Calculated properties

Within r2SCAN, cubic Ba2ZrTaO6 (space group Fm-3m) is found to have a bulk modulus K of 177 GPa. InGa4AlP4Sb2 (space group Cm) was studied in PET-MAD-S 1.6 (machine-learned potential), where its bulk modulus K equals 64 GPa. Within HSEsol, trigonal CaMgRu2O6 (space group P312) (remark: not the ground state; doubtful) is found to have a bulk modulus K of 127 GPa. trigonal Ba2Ag6In (space group P-3m1) was studied in r2SCAN, where its bulk modulus K equals 49 GPa.